Computed values

crystal, symmetry, system, functional, remark, formation energy from the elements [eV/atom]
cubic antiperovskite Ca3GeO, Pm-3m, -, r²SCAN+rVV10, doubtful: it includes the strain energy of another functional's geometry, -1.77
RhAl2Cu2, P4/m, 1 + 1 superlattice, GGA-PBEsol, -, -0.44
AlFe3Si2, P4/mmm, -, DFT-LDA, doubtful: it includes the strain energy of another functional's geometry, -0.65
TaPd2Ni, I4/mmm, -, SevenNet-0 (machine-learned potential), -, -0.42
PtCs2H2, I4/mmm, -, GGA-PBEsol, -, -0.30
CdPbAs2, I-42d, -, SG4, -, 0.13
SnPbCdZnK4, Cm, -, r2SCAN meta-GGA, -, -0.26
GaAlSe2Te, R3m, -, optPBE-vdW, doubtful: it includes the strain energy of another functional's geometry, -0.54